Calculated properties

* magnesium hexafluorostannate (MgSnF₆) [P3̄1c]: DFT (PBEsol) (remark: doubtful) orientationally averaged effective hole mass (harmonic average) 5.529 m₀
* C₁₈H₄Cl₄As₄S₄ [P1̄], -1.5% strain applied along the [001] axis: HSE06+D3(BJ) (remark: doubtful) orientationally averaged effective hole mass (harmonic average) 2.307 m₀